Simulation summary

| Formula | Functional | Remark | Result |
|---|---|---|---|
| YGe(010) on top of K2Te(111), fit 2 | r2SCAN+rVV10 with HSE06 band edges | this method failed a lab check: a barrier's change between two metals on one substrate | electron injection barrier 1.23 eV; hole injection barrier 1.55 eV |
| W2C(101)/Li3P(0001) | r2SCAN+rVV10 | - | shortest distance across the interface 2.00 angstrom; interface dipole potential step ΔV 2.25 eV |
| I-42d SiO2(001) on Pmc21 ScAlN2(010) [wurtzite (10-10)] | r2SCAN+rVV10 with HSE06 band edges | - | VBO (SiO2 − ScAlN2) -3.14 eV; CBO (SiO2 − ScAlN2) 0.478 eV |
| ZnO/Mg0.375Cd0.25Zn0.375O heterostructure grown on Cd0.25Zn0.75O(0001) | HSE06 with spin–orbit coupling | - | CBO (Mg0.375Cd0.25Zn0.375O − ZnO) -0.0261 eV; calculated energy gap of ZnO 2.47 eV; calculated energy gap of Mg0.375Cd0.25Zn0.375O 2.70 eV |